## SiBCN (amorphous, 8 at% H, model formula Si28B24N54C8H10), reaction B-N + HBr → B-Br + H-N of one molecule with one B-N bond, at one 1.47 Å bond picked for a low product, with the attacked B bonded to 3 N, and the leaving N to 3 B at angles of 96° and 118° to the bond, before the molecule comes
r²SCAN+rVV10 results
remark: the glass is a bond-switching model
q_Bader(attacked B): 2.28 e
partial charge (Bader) on the leaving N: -2.25 e